Simulation summary

Compound & System & Functional & Remark & (+1/0) charge transition level above the VBM of GaN [eV] \\
\hline
O-vacancy defect near the interface between Al₂SiO₅ and GaN(0001) & GaN(0001̄) N-face/amorphous Al₂SiO₅, interface 2, 1.5 Å into the Al₂SiO₅, site with 2 Al + 1 Si nearest neighbours & HISS & one site in one model; a metastable level in HSE06; the same calculation in HSE06 missed its lab check & 2.57 \\